Computed values

Q: What does GGA-PBE give for the point defect V(Cr)[0] in O3-KCrS2 (relative to the pure elements, supercell of 28 atoms)?
A: The defect formation energy is 3.8 eV.

Q: What does r2SCAN+D3(BJ)-ATM give for rhombohedral MoS2?
A: The calculated energy gap is 1.0 eV.

Task: estimate the r²SCAN result for GaAlAsP [No. 8].
Answer: E_f -0.6 eV atom⁻¹

Task: estimate the GGA-PBE result for rocksalt AlN.
Answer: maximum phonon frequency at Γ (simulation cell) 701.1 cm⁻¹